First-principles data

We ran r2SCAN+rVV10//rev-vdW-DF2 on SiH3I* dissociation to SiH3* + I* at the (321) surface of molybdenum (remark: the same calculation in rev-vdW-DF2 missed its lab check; it probably has a faster way to split; no saddle, as the path falls straight to the products; a reactant or product has no intact minimum) and found that its E_max(proposed path) − E(gas-phase reactant) is -2.47 eV.
When the reaction SiH3OH* → SiH2OH* + H* on Ru(10-15) is calculated with RPBE//rev-vdW-DF2 (remark: it probably has a faster way to split; no saddle, as the path falls straight to the products; a reactant or product has no intact minimum), the E_max(proposed path) − E(gas-phase reactant) is -2.14 eV.
We ran optB88-vdW//rev-vdW-DF2 on the reaction Rh(acac)3* → Rh(acac)2* + acac* on Rh(111) precovered with 7.6 H per nm² (1.57 nm² cell, acac: acetylacetonate) (remark: the same calculation in rev-vdW-DF2 missed its lab check on clean surfaces' barriers; any barrier to entering the layer is left out; no saddle, and the path may rise further) and found that its E_max(proposed path) − E(gas-phase reactant) is -1.09 eV.